{"compound": "scandium aluminum silicide ScAl₂Si", "space_group": "I4̄m2, #119", "system": "(100) face, 9.7 Å film", "method": "r2SCAN+D3(BJ)", "DOS near EF (about ±0.2 eV) [states/eV per atom]": 0.452}
{"compound": "SrCo₂Ga₅ intermetallic", "space_group": "Immm, #71", "method": "DFT (r2SCAN)", "DOS near EF (about ±0.2 eV) [states/eV per atom]": 0.558}
{"compound": "Fe₄Pd₅ intermetallic", "space_group": "I4/mmm, #139", "system": "(110) face, 11.3 Å film", "method": "HSE12", "remark": "doubtful: the cells may be in different spin or electronic states, so their differences needn't come from the stated change", "DOS near EF (about ±0.2 eV) [states/eV per atom]": 0.294, "spin polarization near EF [%]": -17.69, "highest spin magnetic moment among all atomic sites [μB]": 3.625}
{"compound": "hafnium tantalum carbide Hf₂Ta₂C₃", "space_group": "C2/m, #12", "method": "rev-vdW-DF2", "DOS near EF (about ±0.2 eV) [states/eV per atom]": 0.284}
{"compound": "TiTa₄Mn₅ intermetallic", "space_group": "P4/mmm, #123", "system": "(110) face, 8.5 Å film", "method": "DFT-PBEsol", "DOS near EF (about ±0.2 eV) [states/eV per atom]": 0.917, "spin polarization near EF [%]": -20.03, "highest spin magnetic moment among all atomic sites [μB]": 1.547}
{"compound": "Ru₄Ni₃ intermetallic", "system": "slab cut parallel to the (100) plane, about 8 Å thick ({221} on the underlying cubic axes)", "method": "optB86b-vdW", "DOS near EF (about ±0.2 eV) [states/eV per atom]": 1.427}
{"compound": "LaY₄Au₅ intermetallic", "space_group": "P4/mmm, #123", "system": "(110) face, 10.0 Å film", "method": "DFT (r2SCAN)", "remark": "doubtful", "DOS near EF (about ±0.2 eV) [states/eV per atom]": 0.852}
{"compound": "LaRhIn2", "space_group": "Cmcm", "system": "(001) surface, 15.8 Å film", "method": "BEEF-vdW", "DOS near EF (about ±0.2 eV) [states/eV per atom]": 0.582}
{"compound": "UCuGa", "space_group": "P63/mmc", "system": "(11-20) surface, 4.6 Å film", "method": "DFT (r2SCAN)", "DOS near EF (about ±0.2 eV) [states/eV per atom]": 0.968, "spin polarization near EF [%]": 47.84, "highest spin magnetic moment among all atomic sites [μB]": 2.547}
{"compound": "MgLa₂Y intermetallic", "space_group": "P4mm, #99", "method": "r2SCAN+D3(BJ)", "DOS near EF (about ±0.2 eV) [states/eV per atom]": 1.218, "average vF [10⁵ m/s]": 2.972}
{"compound": "TiPt intermetallic", "space_group": "P4/mmm, #123", "system": "(110) face, 9.8 Å film", "method": "DFT-PBEsol", "DOS near EF (about ±0.2 eV) [states/eV per atom]": 1.370}
{"compound": "RhCu₄Zn₅ intermetallic", "space_group": "P4/mmm, #123", "system": "(110) face, 8.3 Å film", "method": "BEEF-vdW", "DOS near EF (about ±0.2 eV) [states/eV per atom]": 0.386}
{"compound": "barium aluminum silicide BaAl₂Si₂", "space_group": "I4/mmm, #139", "method": "DFT (LDA)", "DOS near EF (about ±0.2 eV) [states/eV per atom]": 0.244}
{"compound": "CoNi₃ intermetallic", "space_group": "R3̄m, #166", "system": "(101̄0) face, 5.6 Å film", "method": "DFT (r2SCAN)", "DOS near EF (about ±0.2 eV) [states/eV per atom]": 1.059, "spin polarization near EF [%]": -72.28, "highest spin magnetic moment among all atomic sites [μB]": 2.090}
{"compound": "Ga-III", "space_group": "I4/mmm", "system": "(100) surface, 11.2 Å film", "method": "HSE12s", "remark": "doubtful", "DOS near EF (about ±0.2 eV) [states/eV per atom]": 0.397}
{"compound": "PdNiZnIn intermetallic", "space_group": "F4̄3m, #216", "method": "hybrid DFT (HSE06)", "DOS near EF (about ±0.2 eV) [states/eV per atom]": 0.337, "average vF [10⁵ m/s]": 10.34}
{"compound": "Zr₂AsN (110) surface", "space_group": "P4/mmm, #123", "system": "7.6 Å film", "method": "rev-vdW-DF2", "remark": "doubtful", "DOS near EF (about ±0.2 eV) [states/eV per atom]": 0.515}
{"compound": "Mo₂Si₃C₅ (010) surface", "space_group": "Imm2, #44", "system": "7.6 Å film", "method": "HSE12s", "DOS near EF (about ±0.2 eV) [states/eV per atom]": 0.136}
{"compound": "IrNi intermetallic", "space_group": "R3̄m, #166", "system": "(101̄0) face, 6.1 Å film", "method": "DFT-PBEsol", "DOS near EF (about ±0.2 eV) [states/eV per atom]": 1.717}
{"compound": "IrRh2Pt", "space_group": "P4/mmm", "method": "DFT (r2SCAN)", "DOS near EF (about ±0.2 eV) [states/eV per atom]": 1.030, "average vF [10⁵ m/s]": 4.916}
{"compound": "PtSbSe (010) surface", "space_group": "Pmn2₁, #31", "system": "15.5 Å film", "method": "BEEF-vdW", "DOS near EF (about ±0.2 eV) [states/eV per atom]": 0.497}
{"compound": "Ir₃Co intermetallic", "system": "slab cut parallel to the (100) plane, about 8 Å thick, with Rh for the outermost Co", "method": "DFT-PBEsol", "DOS near EF (about ±0.2 eV) [states/eV per atom]": 1.518, "spin polarization near EF [%]": -8.98, "highest spin magnetic moment among all atomic sites [μB]": 1.215}
{"compound": "yttrium zinc gallium germanide Y₃ZnGa₃Ge₂", "space_group": "P6̄2m, #189", "system": "(101̄0) face, 12.2 Å film", "method": "DFT (LDA)", "DOS near EF (about ±0.2 eV) [states/eV per atom]": 0.381}
{"compound": "strontium gold copper germanide SrAuCuGe₂", "space_group": "I4̄m2, #119", "method": "DFT-PBEsol", "DOS near EF (about ±0.2 eV) [states/eV per atom]": 0.318}